Calculated properties

| Compound | Symmetry | System | Functional | Remark | Substitutional energy [eV] |
|---|---|---|---|---|---|
| Ga7Te10 | R32, rhombohedral | Li-for-Ga substitution (LiGa) (site 2 of 3), 1 out of 14 | SevenNet-0 (machine-learned potential) | - | -0.57 |
| CdI2-type nickel dioxide | - | Co-for-Ni substitution (CoNi), 1 out of 18 | rVV10 | - | -0.47 |
| Nb2WTiSi4 | Pmm2, orthorhombic | Ta-for-W substitution (TaW), 1 out of 4 | optPBE-vdW | doubtful: it includes the strain energy of another functional's geometry | -0.55 |
| Ta5Rh | P4/mmm, tetragonal | Nb-for-Ta substitution (NbTa) (site 2 of 3), 1 out of 20 | TM | doubtful: it includes the strain energy of another functional's geometry | 0.07 |
| Lu2Ir2O7 | Fd-3m | S substituting for O (next to 4 Lu), 1 in 28 | HSE06 | doubtful: the cells may be in different spin or electronic states, so their differences needn't come from the stated change | 4.71 |
| ordered HgSe0.5Te0.5 | R3m, rhombohedral | Ag-for-Hg substitution (AgHg) (next to 4 Te), 1 out of 16 | SOGGA | doubtful: it includes the strain energy of another functional's geometry | 0.39 |
| C15 TiCo2 | - | Nb-for-Ti substitution (NbTi), 1 out of 8 | PBEsol | - | 0.48 |
| TaWMoP3 | R3, rhombohedral | vanadium-for-Ta substitution, 1 out of 4 | LDA | doubtful: it includes the strain energy of another functional's geometry | 0.06 |
| ordered Mg0.5Cd0.5Se | P3m1, trigonal | P-for-Se substitution (PSe) (site 5 of 6), 1 out of 24 | r2SCAN | - | 3.14 |
| FeSi-type ruthenium monosilicide | P213, cubic | Cl-for-Si substitution (ClSi), 1 out of 16 | PBEsol | - | 4.02 |
| Ag2ZnSnS3Te | P1 | Bi substituting for Te, 1 in 5 | r2SCAN | - | 1.16 |
| Ag3TiF7 | R3m, rhombohedral | vanadium-for-Ti substitution, 1 out of 4 | r2SCAN | - | 3.01 |
| In5Ga2P5As2 | Cm, monoclinic | Sn-for-Ga substitution (SnGa) (next to 4 P), 1 out of 6 | r2SCAN | doubtful | 1.09 |
| Chevrel-phase Mo3Te4 | - | Cr-for-Mo substitution (CrMo), 1 out of 12 | PBEsol | - | 0.34 |
| CdGeN2 (cadmium germanium nitride) | I-42d, tetragonal | Ga-for-Cd substitution (GaCd), 1 out of 10 | HSE06 | doubtful: it includes the strain energy of another functional's geometry | 0.18 |
| Ba3SrPt | R-3m, rhombohedral | La-for-Sr substitution (LaSr), 1 out of 7 | SevenNet-l3i5 (machine-learned potential) | - | 0.77 |
| LiScAuAl | F-43m, cubic | Lu-for-Sc substitution (LuSc), 1 out of 8 | HSE06 | doubtful: it includes the strain energy of another functional's geometry | 0.25 |
| ferroelectric lithium tantalate | R3c, rhombohedral | Fe-for-Li substitution (FeLi), 1 out of 8 | PBEsol | - | 4.17 |
| MgAg6Al | P4/mmm | Cd substituting for Al, 1 in 4 | optPBE-vdW | doubtful: it includes the strain energy of another functional's geometry | 0.03 |
| Tl2PdFBr3 | Amm2, orthorhombic | I-for-Br substitution (IBr) (site 1 of 2), 1 out of 12 | rVV10 | - | 0.30 |
| In2NP | P3m1, trigonal | Te-for-P substitution (TeP) (site 1 of 2), 1 out of 8 | PBEsol | - | 0.45 |
| Pd2NiAu | P4/mmm, tetragonal | Zn-for-Au substitution (ZnAu), 1 out of 8 | r2SCAN | doubtful: it includes the strain energy of another functional's geometry | -0.77 |
| Pb5CdS3Se3 | Pmm2, orthorhombic | Cl-for-S substitution (ClS) (site 1 of 3), 1 out of 6 | LDA | - | -0.24 |
| BaPd5 | P6/mmm, hexagonal | Ag-for-Pd substitution (AgPd) (6-fold site), 1 out of 30 | r2SCAN+SOC | doubtful: it includes the strain energy of another functional's geometry | 0.03 |
| SrGa2O4 (strontium gallate) | Ama2, orthorhombic | F-for-O substitution (FO) (site 1 of 3), 1 out of 24 | BLYP+D3(BJ) | doubtful: it includes the strain energy of another functional's geometry | 0.96 |
| LaMnAl3 | R-3m | Co substituting for Mn, 1 in 7 | SCAN+rVV10 | doubtful: it includes the strain energy of another functional's geometry | -0.89 |
| Ba2CuO3 | Immm, orthorhombic | As-for-O substitution (AsO) (next to 2 Cu), 1 out of 15 | r2SCAN | doubtful | 5.04 |
| In7P3As4 | R3, rhombohedral | Sn-for-As substitution (SnAs) (site 2 of 2), 1 out of 8 | HSE06 | doubtful: it includes the strain energy of another functional's geometry | 2.04 |
| Pt3Au | Cmmm, orthorhombic | Ga-for-Au substitution (GaAu), 1 out of 8 | PBEsol | - | -1.96 |
| MnFePt4Ga2 | P4/mmm, tetragonal | Al-for-Fe substitution (AlFe), 1 out of 4 | r2SCAN | - | -1.56 |
| stannite Cu2ZnSiTe4 | I-42m, tetragonal | Zr-for-Zn substitution (ZrZn), 1 out of 5 | SevenNet-l3i5 (machine-learned potential) | - | 0.14 |
| Ga6PAs5 | Pm, monoclinic | Sn-for-Ga substitution (SnGa) (site 3 of 6), 1 out of 12 | PBEsol | doubtful | 1.21 |